Simulation summary

r²SCAN+rVV10 predicts that Ba<sub>3</sub>GeO(100) surface (space group No. 62) (11.3 Å thick layer) has an E<sub>surf</sub> of 0.6 J/m2.